Calculated properties

| Crystal | Space group | System | Method | Remark | Magnetization M [μB per atom] |
|---|---|---|---|---|---|
| trigonal Co7Ni2 | P-31m | (10-10) slab, 11.0 Å slab | DFT (r2SCAN) | - | 1.6 |
| monoclinic Ce2AuP2O | C2/m | (110) slab, 3.9 Å slab | optPBE-vdW | - | 0.2 |
| monoclinic NaRuBi2O6 | P2_1/c | (001) slab, 8.0 Å slab | DFT (r2SCAN) | not the ground state | 0.3 |
| cubic K2VBr6 | Fm-3m | (111) slab, 17.6 Å slab | hybrid DFT (HSE06) | - | 0.1 |
| tetragonal Ir3Co5 | I-4m2 | - | SOGGA | - | 1.0 |
| tetragonal Fe2AlSi | P4/mmm | (110) slab, 3.9 Å slab | DFT (PBEsol) | - | 0.8 |
| L12 VPd3 | - | (111) slab, 11.1 Å slab | hybrid DFT (HSE06) | - | 0.5 |
| Fe4Co3 | - | (001) film, about 10 Å thick ({100} on the underlying cubic axes), with Cr for the outermost Fe | WC | - | 2.3 |